Compound  Symmetry  Case  Theory  Remark  Result
CaMgSi2O6 with an amorphous structure  -  reaction Ca-O + HF → Ca-F + H-O of one molecule with one Ca-O bond, attack at Ca in 7-fold O coordination, breaking a typical 2.43 Å bond to O, which has 1 Si and 3 Ca nearest neighbors and bond angles of 105°, 110° and 117° with that bond  r2SCAN+rVV10  this method missed its lab check on reaction energies; a learned potential made the glass; other bonds change too; the search is unsure in glasses with a metal  free energy of reaction (each gas at 1 bar, 25 °C) 0.27 eV; free energy of reaction (each gas at 1 bar, 400 °C) 0.86 eV; free energy of reaction (each gas at 1 bar, 900 °C) 1.63 eV
amorphous In-Ga-Zn oxide (In:Ga:Zn = 1:4:1)  -  O atom (bonded to 1 In and 2 Ga; 2.77 Å from the defect) at an O vacancy holding one H (charge +1; as H on metal; the missing O was bonded to 1 In, 1 Ga and 1 Zn; nearest metals Ga at 2.1 Å, Zn at 2.1 Å, In at 2.7 Å, Ga at 2.7 Å and Zn at 3.1 Å)  DFT (r2SCAN)  not checked against measurements; a learned potential made the glass; without the cell's charged background, about 0.2 eV higher per unit of positive charge; with the core hole its sign may differ  initial-state O 1s binding-energy shift (relative to its element's mean in the defect-free film) 0.35 eV; initial-state O 1s binding-energy shift (relative to the same atom without the defect) 0.20 eV
amorphous indium gallium zinc oxide with an atomic ratio of In:Ga:Zn = 10:1:1  -  O atom (bonded to 3 In and 1 Ga; 3.32 Å from the defect) at an O vacancy holding one H (charge -1; as H on metal; the missing O was bonded to 4 In; nearest metals In at 1.7 Å, In at 1.9 Å, In at 2.6 Å, In at 2.6 Å and In at 4.0 Å)  DFT (r2SCAN)  not checked against measurements; a learned potential made the glass; it may ionize in a larger cell; metals trap two of the electrons, and in HSE06 such forms are almost never as stable as charge +1; without the cell's charged background, about 0.2 eV higher per unit of positive charge; with the core hole its sign may differ  initial-state O 1s binding-energy shift (relative to its element's mean in the defect-free film) -0.04 eV; initial-state O 1s binding-energy shift (relative to the same atom without the defect) 0.01 eV
wurtzite ZnO  P6_3mc  Os_Zn defect, charge +1, spin 3/2, about Cs symmetry, nucleus: O with 4 Zn at 1.97 to 1.98 Å, 3.44 Å from the atom with the most spin  r2SCAN on HSE06 geometries  the ground state is unsure  quadrupole coupling eQVzz/h of ¹⁷O 0.35 MHz; net spin on the atom (in its Voronoi cell) 0.035 electrons
Si vacancy near the interface in a HfO2/SiO2/Si(110) stack  -  0.6 Å into the Si from interface 4, the lower (110) face of Si against SiO2, at a site bonded to 1 O + 3 Si  hybrid DFT (HSE06)  one site in one model; one charge is only metastable; the defect moves or rebonds away from this site; includes a wider rearrangement of the stack; not converged with the cell's size; this method missed its lab check  transition level above valence band of Si (0/-2) 1.50 eV; transition level below conduction band of Si (0/-2) -0.37 eV; transition level above valence band of amorphous HfO2 (0/-2) 4.08 eV; transition level below conduction band of amorphous HfO2 (0/-2) 1.47 eV; transition level above valence band of amorphous SiO2 (0/-2) 5.09 eV; transition level below conduction band of amorphous SiO2 (0/-2) 2.38 eV
a single Mg adatom on Si(111), with one H on each top Si atom  -  -  HSE06//r2SCAN+rVV10  the same calculation in r2SCAN+rVV10 missed its lab check on barriers  hopping diffusion barrier in the easiest direction 0.004 eV
bare β-Ga2O3(010)  -  F atom (bonded to 2 Ga of the surface) of reacted SiF4 (split into F3Si (on Ga and O) and F (on Ga)), coverage 0.73 per nm²  r2SCAN ΔSCF on r2SCAN+rVV10 geometries  its lab check passed, but had no case like this; the surface is metastable, as it has a lower form; other products may be lower  core-level F 1s binding energy (from the vacuum level of the adsorbate-free surface, calibrated to one measured line) 691.44 eV
amorphous indium gallium zinc oxide with an atomic ratio of In:Ga:Zn = 1:1:2  -  O atom (neighbours Zn at 1.88 Å (which has 3 O), Zn at 1.93 Å (5 O), Zn at 1.94 Å (4 O); 3.32 Å from the defect) at an O vacancy (charge 0; the missing O was bonded to 2 In and 2 Zn; nearest metals Zn at 1.7 Å, In at 2.0 Å, In at 2.1 Å, Zn at 2.4 Å and In at 3.2 Å), broadening of 1 eV, energy axis shifted so the ZnO peak matches experiment  r2SCAN with half a core hole  such values missed their lab check; a learned potential made the glass  onset of the O K-edge absorption (where the cross-section reaches 0.25 Mb) 531.61 eV; centroid of the O K-edge absorption (over 528 to 548 eV) 538.71 eV; peak energy of the O K-edge absorption (1st of 3 peaks) 535.0 eV; peak energy of the O K-edge absorption (2nd of 3 peaks) 537.3 eV; peak energy of the O K-edge absorption (3rd of 3 peaks) 542.5 eV
MoSi2  I4/mmm  P at a vacancy trap on the Mo sublattice  r2SCAN+rVV10 on rescaled r2SCAN geometries  not checked against measurements  log10 of the vacancies per host atom needed to trap half of the P (100 °C) -54.0; log10 of the vacancies per host atom needed to trap half of the P (400 °C) -30.3; log10 of the vacancies per host atom needed to trap half of the P (800 °C) -19.3
GaAs  F-43m  Li_i at the 30° Ga-core Shockley partial, Burgers vector 1/6⟨112⟩, line along ⟨110⟩, glide plane (111), core structure: glide set, with its core atoms paired along the line, one defect per 16.0 Å of line  DFT (r2SCAN)  -  distance from Li to its nearest atom (at the core, charge +1) 2.81 Å; Löwdin charge of Li (at the core, charge +1) 0.78 e; distance of its best site from the core's centre (charge +1) 0.9 Å; excess Voronoi volume of its best site in the clean core (charge +1) 2.7 %
a-GaZnO (Ga:Zn = 1:1)  -  O atom (bonded to 2 Ga and 1 Zn; 2.68 Å from the defect) at interstitial H (charge -1; as H on metal; nearest metals Ga at 1.6 Å, Ga at 2.5 Å, Zn at 2.7 Å, Ga at 2.8 Å and Zn at 3.0 Å)  DFT (r2SCAN)  such values missed their lab check; a learned potential made the glass; usually not the lowest form at this charge; includes a lasting rearrangement of the glass; the sign means little, as η is near 1  quadrupole coupling C_Q of ¹⁷O -5.52 MHz; field-gradient asymmetry η 0.92
4H-SiC  -  complex of a Mg dopant on a Si site and a vanadium dopant on a Si site, 4H structure, net charge 0, Cs-symmetric geometry  PBEsol at r2SCAN's lattice  -  mean distance from Mg to 4 C neighbours (for the defect's Mg, 96-site cell, one k-point) 2.100 Å
first intermediate in the aqueous oxidation of the Si-Si bond of SiHF2-SiH3 (a cluster model of silicon) by ClO⁻  -  3 further explicit waters, etchant at 1 mol/L, multistep oxidation; at this point: adduct  B3LYP-D4/C-PCM  -  Si-Si distance (bond to the leaving group) 2.352 Å; Si-O distance (new bond) 1.894 Å; angle between the new bond and the bond to the leaving group 91 degrees
a shorted capacitor of polar (Pca21) HfO2 (001) between O-ended IrO2(100) electrodes  -  8 cation planes thick, rutile IrO2 strained to fit the film, abrupt single-domain model, polarization counted from cubic fluorite, polarized from bottom to top, with one O moved from the film's outermost layer into the electrode at the bottom interface, one per 79 Å², neutral cell  r2SCAN+rVV10  not checked against measurements; the electrode is strained by up to 5.1%; the film became distorted at an interface  number of electrons that the defect gives the bottom electrode's own atoms (Bader) 0.36; number of electrons that the defect gives the top electrode's own atoms (Bader) 0.06; Bader charge of the moved O -0.46 e; depth of the moved O past the electrode's first metal plane 0.50 Å
dissociation of Ru(C6H6)(chd)* into Ru(C6H6)* and chd* on Ru(10-15)  -  chd: 1,3-cyclohexadiene  harmonic transition-state theory on optB88-vdW//rev-vdW-DF2  the same calculation in rev-vdW-DF2 missed its lab check on barriers; an adsorbate's ring lies on the surface, and has nearly left its metal; the barrier may be too low, as DFT didn't follow the whole path; DFT didn't follow the whole path  log10 of the forward rate constant in s⁻¹ (200 °C) 11.1; log10 of the forward rate constant in s⁻¹ (300 °C) 11.4; log10 of the forward rate constant in s⁻¹ (400 °C) 11.6
polar orthorhombic (Pca21) Hf0.5Zr0.5O2 with Al on 6.25% of the cation sites and W on 3.12% of the cation sites  -  fully relaxed, one Zr15Hf14Al2WO64 SQS, uniform shift-across (SA) switching path through Pbcm, O passing through the cation planes  DFT (r2SCAN)  the same calculation in r2SCAN+rVV10 missed its lab check; real films switch at far lower fields  intrinsic coercive field from the path's steepest slope (forward) 15.1 MV/cm; intrinsic coercive field from the path's steepest slope (backward) 15.6 MV/cm
rutile GeO2  P4_2/mnm  Mo_Ge defect, charge state 0, spin S = 1, roughly D2h local symmetry  PBEsol on HSE06 geometries  -  net spin on all the Ge atoms 0.10 electrons; net spin on all the Mo atoms 1.46 electrons; net spin on all the O atoms 0.44 electrons
fcc Rh Σ3(112)[1-10] symmetrical tilt grain boundary with Ti solute  -  one impurity atom per 0.71 nm²  DFT (PBEsol)  only its sign in r2SCAN was checked against measurements  Rice-Wang change in the work of separation per solute atom (negative if embrittling) (solute at its most stable site on either fracture surface) -0.20 eV
(101) surface of α-cristobalite SiO2 with 4.9 Q³ silanols/nm²  -  band of the umbrella of CH3 bonded to C (mixed with the wag of CH2 bonded to C and O; 3 modes per cell) at the reacting site after the step O-H* + Hf(OEt)4 → O-Hf(OEt)3* + EtOH, 1.6 nm² supercell  rev-vdW-DF2  such values missed their lab check in r2SCAN+rVV10; the product may have lower forms  harmonic wavenumber (intensity-weighted mean) 1342 cm-1
second TS in the aqueous Si-N bond-breaking reaction between HF and the SiF3-NHCH3 cluster model of SiCN  -  3 further explicit waters, etchant at 1 mol/L, associative path; at this point: 2 H transfers  ωB97M-V/SMD//B3LYP-D4  -  Si-N Wiberg bond order (bond to the leaving group) 0.72; intrinsic atomic orbital charge on the central Si 2.01 e; intrinsic atomic orbital charge on the leaving N -0.85 e
alpha-GaN  -  F_N–Mn_Ga center, energetically preferred configuration in each charge state  DFT (r2SCAN)  not checked against measurements  lowest principal value of the elastic dipole (positive if it expands the crystal) (charge +1, Fermi level at the valence band top) 8.0 eV; middle principal value of the elastic dipole (positive if it expands the crystal) (charge +1, Fermi level at the valence band top) 11.1 eV; highest principal value of the elastic dipole (positive if it expands the crystal) (charge +1, Fermi level at the valence band top) 11.7 eV
a-GaZnO (Ga:Zn = 1:2)  -  Ga atom (neighbours O at 1.83, 1.86, 1.88 and 1.89 Å; nearest metal Ga at 2.71 Å; 2.32 Å from the defect) at an O vacancy holding one H (charge 0; as H on metal; the missing O was bonded to 3 Ga; nearest metals Ga at 1.7 Å, Ga at 1.9 Å, Ga at 2.3 Å, Zn at 3.4 Å and Zn at 3.7 Å)  HSE06 on r2SCAN geometries  a learned potential made the glass; it may ionize in a larger cell; this form is never the stable one in HSE06  net s spin on the atom (in its PAW sphere) 0.005 electrons; net p spin on the atom (in its PAW sphere) 0.005 electrons; net d spin on the atom (in its PAW sphere) 0.003 electrons
amorphous indium gallium zinc oxide with an atomic ratio of In:Ga:Zn = 2:3:1  -  Zn atom (bonded to 4 O at 1.85 to 2.13 Å), quenched structure 8, no defects  LAK on r2SCAN geometries  such values missed their lab check; a learned potential made the glass  quadrupole coupling C_Q of ⁶⁷Zn -33.7 MHz
short-circuited W(110)/Hf0.5Zr0.5O2(001)/W(110) capacitor with a polar Pca2_1 film  -  8 cation planes thick, ordered alloy, bcc W strained to fit the film, abrupt single-domain model, polarization counted from cubic fluorite, with 1/2 O removed and 1/2 N added for each outermost cation at its top interface, at the top electrode  PBEsol on r2SCAN+rVV10 geometries  the same calculation in r2SCAN+rVV10 missed its lab check; includes any change in the interface's bonding  change in the electron barrier on polarization switching (pointing away from the electrode minus toward it) 0.30 eV